tetragonal BeCu2GeS4 (space group I-42m) by HSE06 => calculated Eg (direct) 1.73 eV, calculated electronic band gap Eg with SOC included 1.64 eV, theoretical density 4.03 g/cm³, E_compound − E_competing phases 18 meV per atom
monoclinic O4SiSr2 by r2SCAN+rVV10 => theoretical density 4.60 g/cm³, E_compound − E_competing phases -64 meV per atom, cohesive energy (E_coh) 6.23 eV per atom; vs experiment: O4SiSr2 (orthorhombic, Pnma): density = 4.5 g/cm³ (298 K)
tetragonal CuO2SeSr2 (space group P4/mmm) by r2SCAN => bulk modulus K 80 GPa
Y5SbTe4 (space group I4/mmm) by r2SCAN+rVV10 => total magnetic moment per atom 0.0 μB/atom
monoclinic Ag2CdO4Si (space group Pc) by r2SCAN => theoretical density 6.18 g/cm³, E_compound − E_competing phases 46 meV per atom, cohesive energy (E_coh) 4.34 eV per atom
orthorhombic BIn11O48W12 (space group Cmm2) by r2SCAN+U (remark: the magnetic order is undecided) => total magnetic moment per atom 0.1 μB/atom
monoclinic Se2TeZn3 (space group Cc), Sb replacing Se (SbSe) by the study of a defect (r2SCAN+rVV10, against HSE06's band edges, with one trapped carrier's self-interaction removed) => E_form (mid-gap Fermi level, growth conditions favoring the defect) 0.62 eV, defect formation energy at mid-gap on the lowest-energy site under the most favorable growth conditions 0.62 eV
monoclinic Ce4Rh4Si3 (space group C2/c) by r2SCAN (remark: the magnetic order is undecided) => total magnetic moment per atom 0.3 μB/atom
Sr2Al2O5 (space group Ima2), Hg on Al's site by r2SCAN, against HSE06's band edges => acceptor ionization energy 1.34 eV, depth ΔE of the deepest defect level from the closer of Ec and Ev 1.34 eV
orthorhombic MnPaSi2 (space group Pnma) by r2SCAN+rVV10 => E_f -0.5 eV per atom
tetragonal AlGaMn (space group P4/nmm) by r2SCAN => largest atomic magnetic moment 3.25 μ_B, magnetic polarization J 0.00 T, magnitude of the spin polarization at the Fermi level 0.00 %, FM stabilisation energy against the most favourable competing order -19 meV per magnetic atom
FeAsSe (space group P21/c) by r2SCAN+rVV10 => shear modulus μ 115 GPa, Young's modulus 271 GPa